compound  symmetry  method  average Lu-site bond length (13 nearest neighbors) [Å]
monoclinic LaLu2Ni4Zn2  C2/m, monoclinic  r²SCAN  3.047